Computed values

* surface reaction SiOC(CH3)(CHC(CH3)(O))(ads) → acac(ads) + Si(ads) on Rh(211), acac: acetylacetonate: r²SCAN+rVV10//rev-vdW-DF2 (remark: the same calculation in rev-vdW-DF2 missed its lab check; the slab's lower magnetic state isn't used) forward barrier Ea,fwd, referenced to the adsorbed reactant 1.00 eV
* the reaction CH2CHC(O)CCHC* → CHCHC(O)CCHC* + H* on Mo(110): RPBE//rev-vdW-DF2 forward barrier Ea,fwd, referenced to the adsorbed reactant 0.60 eV
* reaction AlH2(Me-amd)* → AlH(Me-amd)* + H* on Ir(111), Me-amd: N,N'-dimethylacetamidinate: rev-vdW-DF2 (remark: this method missed its lab check; a bond is so stretched that an adsorbate may be little more than its pieces) forward barrier Ea,fwd, referenced to the adsorbed reactant 0.10 eV
* the reaction Ta(CH3O)2(NH3)* → Ta(CH3O)2* + NH3* on N-terminated ε-TaN(10-11): rev-vdW-DF2 (remark: this method missed its lab check; the barrier may be too low, as DFT didn't follow the whole path) forward barrier Ea,fwd, referenced to the adsorbed reactant 0.43 eV
* the reaction CH3CH(CH3)NCHCH3* → CH3CH(CH3)NCCH3* + H* on Ni/Si-terminated NiSi(111): r²SCAN+rVV10//rev-vdW-DF2 (remark: the same calculation in rev-vdW-DF2 missed its lab check) forward barrier Ea,fwd, referenced to the adsorbed reactant 0.57 eV, apparent activation barrier, referenced to the gas-phase reactant -1.92 eV
* reaction AlH2(acac)* → AlH(acac)* + H* on Al/Rh-terminated RhAl(110), acac: acetylacetonate: optB88-vdW//rev-vdW-DF2 (remark: the same calculation in rev-vdW-DF2 missed its lab check) forward barrier Ea,fwd, referenced to the adsorbed reactant 0.05 eV, apparent activation barrier, referenced to the gas-phase reactant -3.02 eV
* Al(N(CH3)2)2Cl* → Al(N(CH3)2)Cl* + N(CH3)2* on the Al/Co-terminated CoAl(110) surface: rev-vdW-DF2 (remark: this method missed its lab check; the barrier may be far too high, as the path may not begin at the reactant's lowest pose) forward barrier Ea,fwd, referenced to the adsorbed reactant 0.56 eV, apparent activation barrier, referenced to the gas-phase reactant -2.06 eV
* splitting of adsorbed CHC into adsorbed C2 and one hydrogen adatom on the silicon-terminated (10-11) plane of hexagonal MoSi2: optB88-vdW//rev-vdW-DF2 (remark: the same calculation in rev-vdW-DF2 missed its lab check; the barrier may be too low, as DFT didn't follow the whole path) forward barrier Ea,fwd, referenced to the adsorbed reactant 1.80 eV
* cleavage of bromine from surface-bound SiBr3N(CH3)2, with SiBr2N(CH3)2 and Br both staying adsorbed, on C54-TiSi2(111) terminated by silicon: RPBE//rev-vdW-DF2 (remark: the reactant is unbound in this method, so this means little) forward barrier Ea,fwd, referenced to the adsorbed reactant 0.72 eV
* reaction CH3CHNCH3* → CH3CNCH3* + H* on Ru/Si-terminated CsCl-type RuSi(110): rev-vdW-DF2 (remark: this method missed its lab check) forward barrier Ea,fwd, referenced to the adsorbed reactant 0.43 eV, apparent activation barrier, referenced to the gas-phase reactant -0.66 eV
* reaction star-C4* → CCC* + C* on Co/Si-terminated CoSi(100), star-C4: three bare carbon atoms around a fourth: rev-vdW-DF2 (remark: this method missed its lab check) forward barrier Ea,fwd, referenced to the adsorbed reactant 1.50 eV
* the reaction CNH* → CN* + H* on Ru(0001): optB88-vdW//rev-vdW-DF2 (remark: the same calculation in rev-vdW-DF2 missed its lab check) forward barrier Ea,fwd, referenced to the adsorbed reactant 0.92 eV
* dissociation of adsorbed SiHCl3 into SiHCl2* and Cl* on Si-terminated CoSi2(111): r²SCAN+rVV10//rev-vdW-DF2 (remark: the same calculation in rev-vdW-DF2 missed its lab check) forward barrier Ea,fwd, referenced to the adsorbed reactant 1.00 eV, apparent activation barrier, referenced to the gas-phase reactant 0.59 eV
* CF2C(O)CC(CF3)O(a) → CF3C(O)CC(CF)O(a) + F(a) on the Cu(111) facet: rev-vdW-DF2 (remark: this method missed its lab check) forward barrier Ea,fwd, referenced to the adsorbed reactant 0.80 eV
* the reaction AlH2Cl* → AlH2* + Cl* on Al/Ir-terminated IrAl(110): rev-vdW-DF2 (remark: this method missed its lab check; a bond is so stretched that an adsorbate may be little more than its pieces) forward barrier Ea,fwd, referenced to the adsorbed reactant 0.84 eV
* the reaction AlH(CH3)* → Al(CH3)* + H* on Al-terminated RuAl(100): r²SCAN+rVV10//rev-vdW-DF2 (remark: the same calculation in rev-vdW-DF2 missed its lab check) forward barrier Ea,fwd, referenced to the adsorbed reactant 1.24 eV
* the reaction CO2* → CO* + O* on Ni-terminated δ-Ni2Si(100) (axes b < a < c): optB88-vdW//rev-vdW-DF2 (remark: the same calculation in rev-vdW-DF2 missed its lab check) forward barrier Ea,fwd, referenced to the adsorbed reactant 0.45 eV, apparent activation barrier, referenced to the gas-phase reactant 0.07 eV
* splitting of adsorbed CH3CH2C into adsorbed CH3CHC and one hydrogen adatom on the silicon-terminated (210) face of TiSi (axis lengths b < c < a): rev-vdW-DF2 (remark: this method missed its lab check) forward barrier Ea,fwd, referenced to the adsorbed reactant 0.56 eV
* dissociation of adsorbed SiBrCl3 into SiCl3* and Br* on Si-terminated TaSi2(10-12): rev-vdW-DF2 (remark: this method missed its lab check) forward barrier Ea,fwd, referenced to the adsorbed reactant 0.39 eV, apparent activation barrier, referenced to the gas-phase reactant -0.06 eV
* surface dissociation step AlHCl* + * → AlH* + Cl* on Al/Ni-terminated NiAl(110): r²SCAN+rVV10//rev-vdW-DF2 (remark: the same calculation in rev-vdW-DF2 missed its lab check; the saddle has no imaginary mode on a rigid slab) forward barrier Ea,fwd, referenced to the adsorbed reactant 0.70 eV
* CH2CO(a) → CHCO(a) + H(a) on the W(110) facet: rev-vdW-DF2 (remark: this method missed its lab check) forward barrier Ea,fwd, referenced to the adsorbed reactant 0.51 eV, apparent activation barrier, referenced to the gas-phase reactant -2.48 eV
* reaction Ti(CH3CH(CH3)O)4* → Ti(CH3CH(CH3)O)3* + CH3CH(CH3)O* on N/Ti-terminated TiN(100): optB88-vdW//rev-vdW-DF2 (remark: the same calculation in rev-vdW-DF2 missed its lab check) forward barrier Ea,fwd, referenced to the adsorbed reactant 1.60 eV, apparent activation barrier, referenced to the gas-phase reactant -2.78 eV